Computed values

r2SCAN+rVV10//rev-vdW-DF2 predicts that 1,3-cyclohexadiene adsorbed on Ru(0001) precovered with 2.0 CH2CHCHCH2 per nm² (1.02 nm² cell, chd: 1,3-cyclohexadiene) (remark: the same calculation in rev-vdW-DF2 missed its lab check on clean surfaces) has a ΔE_ads (negative for stable adsorption) of -2.28 eV and a weakening of adsorption relative to the clean surface (positive if weaker) of 0.61 eV.